First-principles data

Compound & Case & Functional & Remark & Result \\
\hline
oxygen interstitial defect in amorphous In-Ga-Zn oxide of metal composition In:Ga:Zn = 1:3:6 & at a site where it rests at charge 0 as a peroxide ion, with O bonded to Ga at 1.92 Å, Zn at 2.02 Å, and O bonded to Zn at 2.05 Å, Zn at 2.06 Å, In at 2.65 Å & HSE06 (relaxed in HSE06) & a learned potential made the glass; not checked against measurements, and a related check on crystals missed; the RPA puts such levels lower in energy; one site in one model & E_CBM - E(0/2−) 1.16 eV \\
amorphous ZrO2 & one H2 molecule, at one cell's lowest site, centred 2.39 Å from the nearest atom of the undisturbed glass, closest contact H to O 2.18 Å, at rest & r2SCAN+rVV10 & a learned potential made the glass; for the intact gas, which may also react with the glass & sum of the net Bader charges of the molecule's atoms -0.01 e; length of the intramolecular bond (r_intra) 0.756 Å; largest atomic displacement u_max (glass atoms only) 0.08 Å; strain energy of the glass network 0.05 eV \\